Simulation summary

When MgAl5O7N (R3m) is calculated with derived from HSE06, and from the study of self-trapping (r2SCAN, with the carrier's self-interaction removed), with any spin-orbit correction, the calculated band gap (including any spin-orbit correction) minus the self-trapped hole level depth is 3.53 eV.